1. gaseous La(vinyl)3, name: trivinyllanthanum: ωB97X-D3(BJ) distance between the central La atom and a coordinating C atom 2.475 angstrom, C-La-C bond angle 116 deg
2. gaseous LaEt2(OH), name: diethyl(hydroxo)lanthanum: ωB97X-D3(BJ) distance between the central La atom and a coordinating C atom 2.493 angstrom, La-O internuclear distance 2.187 angstrom, C-La-C bond angle 112 deg, ∠C–La–O 119 deg